C on Si's site with added H near the interface of nitrided SiO2 on 4H-SiC(11-20) (d = 2.3 Å into 4H-SiC from interface 1) was studied in HISS (remark: one site in one model; the passivant doesn't stay bonded at the defect; not checked against measurements), where its binding energy (positive if bound) relative to a free H atom (charge +1 before and after) equals 4.37 eV, its binding energy (positive if bound) relative to a free H atom (charge 0 before and after) equals 2.49 eV, its binding energy (positive if bound) relative to a free H atom (Fermi level at the VBM of 4H-SiC) equals 4.37 eV and its binding energy (positive if bound) relative to a free H atom (Fermi level at mid-gap of 4H-SiC) equals 2.55 eV. The band of the O-H stretch of hydrogen-bonded OH bonded to two Zr (the lower in wavenumber of 2 such; one mode per cell) at the reacting site after the step O-H* + SiMe3(NMe2) → O-SiMe3* + HNMe2 on ZrO2(001) (monoclinic, hydroxylated, 7.5 bridging OH/nm²) (1.1 nm² supercell) was studied in rev-vdW-DF2 (remark: such values missed their lab check in r2SCAN+rVV10; the product may have lower forms), where its harmonic wavenumber equals 3192 cm-1. Within HSE06, the hydrogen–sulfur complex (H_i–S_O) in low quartz (O2Si) (M_tot = 1 μ_B at q = 0, M_tot = 0 μ_B at q = -1, metastable state at q = 0) (remark: one charge is never the lowest (negative U); from an extrapolated curve; such barriers missed their lab check, and real ones can be far lower) is found to have a classical capture barrier from the configuration-coordinate curves (hole capture at charge -1) of 2.36 eV. A substitutional fluorine impurity at the sulfur site (F_S) in stibnite S3Sb2 (space group #62) (Wyckoff position 4c, coordinated by 3 Sb at an average distance of 2.75 Å) was studied in DD-RSH-CAM (remark: a further charge may be stable; this method missed its lab check), where its highest stable charge equals 1 e and its lowest stable charge equals -1 e. the cleavage of the Si–N bond in the silicon nitride model cluster Si(NHSiH3)(OH)2-NHSiH3 by aqueous OH⁻ in the presence of N(CH3)4⁺ (associative mechanism, 3 additional explicit waters, preformed etchant complex at 1 mol/L) was studied in r²SCAN-D4/SMD//B3LYP-D4 (remark: this method missed its lab check; the change with temperature is unreliable; ωB97M-V's Si-N barriers are far below those from measured etch rates), where its log10 of the Eyring rate per bond in s⁻¹ (80 °C, 1 mol/L of preassociated etchant) equals 4.3. a single interstitial La atom in a-Si4O5N2 (averaged over the lowest-energy site in each cell) was studied in DD-PBE0 on r²SCAN geometries (remark: not checked against measurements; a learned potential made the glass; charge or spin leaves the guest in some cells), where its transition level above valence band (+1/0) equals 5.51 eV. Within DD-r²SCAN, a substitutional tin impurity at the lanthanum site (Sn_La) in hexagonal La2O3 (space group #164) (M_tot = 0 μ_B at q = +1, M_tot = 1 μ_B at q = 0, metastable state at q = 0) (remark: one charge is never the lowest (negative U); one vibration describes it poorly; such values missed their lab check) is found to have a Huang Rhys factor (charge +1, from the geometry of charge 0) of 66, an effective phonon energy (charge +1, along the +1/0 configuration coordinate) of 33 meV and an effective phonon energy (charge 0, along the +1/0 configuration coordinate) of 23 meV. Within LAK on r²SCAN geometries, an In atom (bonded to 6 O at 2.06 to 2.54 Å) in amorphous oxide with a metal composition of In:Ga:Zn = 4:1:1 (defect-free, melt-quenched sample 5) (remark: such values missed their lab check, which had only other elements; a learned potential made the glass) is found to have a quadrupole coupling C_Q of ¹¹⁵In of -183 MHz. Within DD-PBE0 on HSE06 geometries, the zinc–carbon complex (Zn_Al–C_O) in α-Al2O3 (space group #167) (charge -1, spin 1, about C1 symmetry, nucleus: Al with 5 O at 1.86 to 1.97 Å and 1 C at 2.07 Å, 2.07 Å from the atom with the most spin) (remark: the isotropic part lacks core polarization) is found to have an isotropic ²⁷Al hyperfine coupling a of 37.9 MHz and an axial ²⁷Al hyperfine coupling b (A∥ = a + 2b) of 6.11 MHz. Within DD-RSH-CAM, Ba on Cd's site in zinc-blende CdS (space group F-43m) is found to have a highest stable charge of 2 e and a lowest stable charge of 0.00 e. The reaction Zn-O + H2 → Zn-H + H-O of one molecule with one Zn-O bond in amorphous InGaZnO4 network (one typical scissile bond of 2.06 Å, first coordination shell of the attacked Zn: 5 O, of the leaving O: 2 Zn, 2 In at 84°, 115° and 138° from the bond) was studied in rev-vdW-DF2 on r²SCAN+rVV10 geometries (remark: barely checked against measurements; a learned potential made the glass; probably about 0.2 eV too low, to judge by coupled cluster on molecules; the search is unsure in glasses with a metal; reducing the cations instead may be far more favourable), where its transition-state energy (relative to the free gas and the empty glass) equals 1.48 eV and its activation barrier (from the molecule's lowest state beside the bond) equals 0.86 eV. An In atom (bonded to 6 O; 2.45 Å from the defect) at an O vacancy (charge +2; the missing O was bonded to 2 In and 1 Ga; nearest metals Ga at 2.1 Å, In at 2.4 Å, In at 2.4 Å, Zn at 2.9 Å and In at 3.5 Å) in amorphous oxide with a metal composition of In:Ga:Zn = 10:1:1 was studied in r2SCAN (remark: such values missed their lab check, which had only other elements; a learned potential made the glass), where its quadrupole coupling C_Q of ¹¹⁵In equals 98 MHz and its field-gradient asymmetry η equals 0.70.